Computed values

| formula | symmetry | theory | result |
|---|---|---|---|
| CaPbBr4 | C2/m | DFT-HSE06 | theoretical lowest direct bandgap 4.10 eV; theoretical E_g^SOC 3.39 eV; theoretical minimum direct band gap with spin-orbit coupling 3.47 eV |
| C16H16Au2Cl4CuN10 | C2/m | r2SCAN+rVV10 | mean Bader charge on copper atoms 1.25 e; mean Bader charge on gold atoms 0.84 e; mean Bader charge on carbon atoms 0.63 e; mean Bader charge on nitrogen atoms -1.34 e; mean Bader charge on hydrogen atoms 0.12 e; mean Bader charge on chlorine atoms -0.38 e |